hydroxylated (001) surface of anatase TiO$_2$, carrying 4.7 terminal OH per nm², with 0.8 HCl per nm² adsorbed, 1.28 nm² cell by r2SCAN+rVV10 (remark: a rebuilt layer, which a real surface needn't reach; from a provisional projection) -> initial-state average ICOHP of the back bonds to Ti left unbroken, for surface O that gains 1 added H neighbours -6.38 eV, post-modification mean ICOHP of surviving back bonds to Ti at surface O bonded to 1 added H -5.33 eV